r2SCAN run on hexagonal molybdenum dinitride (MoN₂) (space group P6̄m2), ε_biax = +2.25% in the (0001) plane finished: a-axis length = 2.975 Å, cell length c = 3.849 Å, crystal density = 6.977 g/cm3, avg. NN distance rNN = 1.637 Å, shortest N nearest-neighbour distance = 1.400 Å, distance from N to its farthest first-shell neighbor = 1.400 Å
r2SCAN+D3(BJ) run on tetragonal ClF₄NO (space group I4cm), pressurized to 4.5 GPa (remark: doubtful) finished: a-axis length = 5.932 Å, cell length c = 9.695 Å